Simulation summary

1. tetragonal SrLaCu₂Ga₁₂ (I4/mmm): SevenNet-l3i5 (machine-learned potential) volume 19 Å³/atom
2. tetragonal MgY₂Se₃(001) (I4/mmm), 8.6 Å slab: PBEsol surface energy 0.9 J/m2
3. tetragonal NiAlS₂(110) (I4̄2d), 5.5 Å slab: r2SCAN ionization energy 5.1 eV
4. tetragonal ordered Sr₀.₅Ca₀.₅Te₂ (P4/nbm): SevenNet-0 (machine-learned potential) bulk modulus 34 GPa
5. LiCa4B3N6 (Im-3m), neutral H interstitial, 28-atom cell, from the pure elements: PBEsol formation energy 1.6 eV
6. trigonal Y₃PS₂ (P3̄m1): PET-OMat-S (machine-learned potential) (remark: without LO-TO splitting) highest zone-center phonon frequency 297 cm-1
7. tetragonal Ta₂Ru₃Co₃ (P4mm): AM05 density of states within about 0.4 eV of the Fermi level 1.148 states/eV per atom
8. tetragonal Rb₂PdH₄(100) (P4₂/mnm), 11.6 Å slab: HSE06 ionization energy 5.2 eV
9. tetragonal UCu₂Si₂(100) (I4/mmm), 7.8 Å slab: PBEsol work function 4.1 eV
10. trigonal CsYMnBr₆ (P312): LDA+U+SOC (remark: doubtful) hole mass (harmonic mean over directions) 3.950 m_e
11. cubic TaRhCuGa(110) (F4̄3m), 6.5 Å slab: HSE06 calculated band gap 0.0 eV
12. monoclinic Pb₄SnS₄Se (C2), Sb at the Sn position (Sb_Sn), sublattice concentration 1/5: r2SCAN+rVV10 (remark: doubtful: the cells may differ in a second way, such as a distortion that only some of them made, so their differences needn't come from the stated change) substitution energy 1.0 eV
13. monoclinic ordered Ga₀.₈Al₀.₂As(010) (Cm), 6.0 Å slab: r2SCAN electron affinity 4.8 eV
14. monoclinic WMoSSe₃ (P2₁/m), freestanding sheet, 1 ML: PET-OMat-S+D3(BJ) (machine-learned potential) cleavage energy 0.5 J/m2
15. hexagonal Ca₃BSbO₃ (P6₃/mmc): DD-RSH-CAM calculated widest gap near the Fermi level 3.414 eV, calculated gap between filled and empty levels 3.414 eV
16. ScMnSi (P4/nmm), (100) surface, 3.7 Å film: PBEsol+DMFT calculated band gap 0.0 eV
17. hexagonal Mg₃Ir₂PdIn₃(101̄0) (P6̄2m), 19.9 Å slab: r2SCAN-L (remark: doubtful: it includes the strain energy of another functional's geometry) surface energy 1.2 J/m2
18. orthorhombic VCr₅(010) (Cmmm), 12.0 Å slab: LDA (remark: doubtful: it includes the strain energy of another functional's geometry) surface energy 3.8 J/m2
19. Ga2V2O7 (C2/m), (110) surface, 14.6 Å film: HSE06 largest spin moment on one atom 1.396 μB
20. ZnHg2SeTe2 (C2): HSE06 lattice constant a 7.279 Å, lattice constant b 4.942 Å, lattice constant c 10.17 Å, density 7.302 g/cm³, mean distance to the nearest neighbour 2.583 Å, mean distance from Zn to its 4 nearest neighbours 2.697 Å
21. monoclinic IrSiTe(100) (P2₁/c), 5.8 Å slab: HSEsol calculated band gap 0.6 eV
22. rhombohedral Ga₄Al₃As₇ (R3), neutral Al on the Ga site (Al_Ga) (site 2 of 2), 42-atom host supercell: r2SCAN mean outward shift of the defect site's first shell of neighbours -0.001 Å, largest shift of a host atom 0.003 Å
23. cubic MgHfPtPd(110) (F4̄3m), 9.1 Å slab: PET-OMat-S (machine-learned potential) surface energy 1.3 J/m2
24. orthorhombic BaIn₂Ga(010) (Amm2), 10.1 Å slab: PBEsol (remark: doubtful) density of states within about 0.2 eV of the Fermi level 0.486 states/eV per atom
25. rhombohedral Ag₅Al₃(112̄0) (R3m), 5.8 Å slab: HSE06 work function 4.0 eV
26. Hf2NbB6 (P6/mmm): PBEsol elastic Debye temperature 751.0 K
27. rhombohedral Ca₄Ni (R3̄m), Cu at the Ni position (Cu_Ni), sublattice concentration 1/7: SevenNet-0 (machine-learned potential) substitution energy 0.2 eV
28. NiBi2O6 (P42/mnm), (001) surface, 4.9 Å film: PBEsol+SOC density of states within about 0.2 eV of the Fermi level 0.880 states/eV per atom, largest spin moment on one atom 0.368 μB, largest orbital moment on one atom, in size 0.014 μB
29. monoclinic NaCr₃O₈ (C2/m), N at the O position (N_O) (site 3 of 3), sublattice concentration 1/24: PBEsol+DMFT largest lasting moment of a d shell in the paramagnet 2.793 μB, largest instantaneous moment of a d shell 2.990 μB
30. stannite Cu2HgSiTe4 (I-42m), Pb substituting for Si, 1 in 4: PET-MAD-S 1.6+D3(BJ) (machine-learned potential) substitution energy 0.3 eV
31. gold(101̄0), 11.1 Å slab: PBEsol (remark: doubtful) density of states within about 0.2 eV of the Fermi level 0.289 states/eV per atom
32. K2NiF4-type calcium orthosilicate (I4/mmm): DD-r2SCANH calculated widest gap near the Fermi level 7.606 eV, calculated gap between filled and empty levels 7.606 eV